Calculated properties

DFT-HSE06 run on 4H-SiC (P63mc), P on C's site next to Sc on Si's site, in its lowest form at each charge (remark: not checked against measurements) finished: minimum eigenvalue of the elastic dipole tensor P(q = +1), electron chemical potential at the VBM (positive for a defect that expands the host) = 15.5 eV, middle of the three eigenvalues of the elastic dipole P, charge state q = +1, Fermi level pinned at the VBM, P > 0 for expansion = 34.5 eV, P_max(q = +1, EF = E_VBM), largest eigenvalue of the elastic dipole tensor (positive = expansion) = 35.0 eV
r2SCAN+rVV10 run on free-standing (111) slab of polar orthorhombic (Pca21) HfO₂ with 6 cation layers, P ∥ c, 1×2 supercell of area 90 Å², 2 OH⁻/H⁺ adsorbate pairs on the +/− polar faces, 2 La on Hf sites plus 1 V_O, dopants in the first cation layer at the − face (remark: not checked against measurements; includes a lasting rearrangement of the host) finished: La dissolution energy from hexagonal-phase La₂O₃, with monoclinic HfO₂ as by-product = -1.065 eV per La
DFT-r2SCAN run on Co diffusion in bulk hcp Ru (remark: this method missed its lab check) finished: Q (formation + migration) = 4.80 eV
ωB97M-V/SMD//B3LYP-D4 run on aqueous cleavage of the Ge-Si bond of Ge(OH)-Si at a corner of a ten-atom cage cut from silicon and capped with H, as on a (111) face, with Si elsewhere (a cluster model of SiGe) by OH⁻, 1 M etchant, 3 more waters treated explicitly, associative channel (remark: this method missed its lab check) finished: G_rel of the reactant complex (RC) at 25 °C, with the infinitely separated reactants set to zero = 7.1 kJ mol⁻¹, Gibbs energy of activation Δ‡G for TS1 measured from the isolated reactants (formation of the Ge-O bond, 25 °C) = 61.3 kJ mol⁻¹, Gibbs free energy of the first intermediate (adduct) relative to the separated reactants at 25 °C = 56.2 kJ mol⁻¹, ΔG(separated reactants → Int2) at 25 °C, with the bond cleaved and a new substituent on the central atom = 64.8 kJ mol⁻¹, relative Gibbs energy of the third transition state (hydrogen transfer, 25 °C, separated reactants = 0) = 97.1 kJ mol⁻¹, ΔG(separated reactants → product complex) at 25 °C = 7.0 kJ mol⁻¹
ωB97M-V//ωB97X-D3(BJ) run on homogeneous gas-phase silylation step Nb(CH₃)₃Cl₂ + Si₂H₆ → Nb(SiH₃)(CH₃)₂Cl₂ + SiH₃CH₃ finished: Eckart transmission coefficient for the highest-energy transition state at 100 °C = 1, Eckart transmission coefficient for the highest-energy transition state at 200 °C = 1, Eckart transmission coefficient for the highest-energy transition state at 300 °C = 1, Eckart transmission coefficient for the highest-energy transition state at 400 °C = 1
r2SCAN molecular dynamics run on p(2×2) buckled-dimer model of the bare Si₀.₅Ge₀.₅(100) surface, one impact of a neutral 50 eV Ar atom, tilted 75° from normal incidence, impact parameter 1.37 Å relative to Ge 1.4 Å under the top and 1.78 Å relative to Si 0.9 Å under the top, 0 K, depth referenced to the highest host atom (negative above) (remark: one trajectory, not a mean) finished: slab kinetic energy at 0.8 fs = 0.00 eV, slab kinetic energy at 5 fs = 0.00 eV, slab kinetic energy at 9.2 fs = 0.00 eV, slab kinetic energy at 13.4 fs = 0.00 eV, slab kinetic energy at 17.6 fs = 0.00 eV, slab kinetic energy at 21.8 fs = 0.00 eV
PBEsol on r2SCAN geometries run on rhodium monosilicide (No. 62), cadmium interstitial defect (remark: not checked against measurements; it pushes an atom of Rh off its site) finished: E_sol(Cd) vs. bulk Cd = 4.23 eV
RPBE run on diffusion of the pair of substitutional Si and a vacancy on Al sites in bulk θ-CuAl2 (remark: the same calculation in r2SCAN missed its lab check) finished: E_mig = 0.70 eV
optB88-vdW//rev-vdW-DF2 run on the reaction WO2Cl2* → WO2Cl* + Cl* on Si-terminated tetragonal WSi2(112) precovered with 4.8 CH3 per nm², 1.24 nm² cell (remark: the same calculation in rev-vdW-DF2 missed its lab check on clean surfaces' barriers; the surface itself rearranges; the layer rearranges into a higher form than its reference, and a lower one may exist; the barrier may be far too high, as the path may not begin at the reactant's lowest pose; the saddle has no imaginary mode on a rigid slab) finished: Ea from the adsorbed reactant = 1.06 eV
PBEsol + Kubo-Greenwood run on Ni2Si (Pnma), randomly placed Si vacancies, 12.0 per 100 lattice sites, or 36% of the Si sites, begun with parallel moments, atoms at rest, averaged over directions (remark: the lattice partly rebuilt itself on relaxing; not fully relaxed) finished: residual resistivity ρ_↑ of the spin channel parallel to the initial magnetic moments = 210 micro-ohm cm, residual electrical resistivity of the down-spin subband alone (initial moments taken as spin up) = 210 micro-ohm cm
r2SCAN+rVV10 run on SiHMe3 adsorbed on bare wurtzite ZnO(10-10), associative (non-dissociative) adsorption at 0.75 nm⁻² (remark: not checked against measurements; at best metastable, as a reacted form is lower in r2SCAN+rVV10) finished: E_slab+ads − E_slab − E_ads,free = -0.95 eV
DFT-HSE06 run on monoclinic hafnium dioxide (No. 14), complex formed by a missing hafnium atom and a missing oxygen atom, O site type: 3 × Hf at mean 2.08 Å, spin polarization 1 μB at q = -1 and 0 μB at q = -2 (remark: one charge is never the lowest (negative U); such energies were too low in their lab check) finished: vertical photoluminescence energy for electron capture at charge -1 = 2.58 eV, vertical photoionization energy for electron emission from charge state -2 = 5.49 eV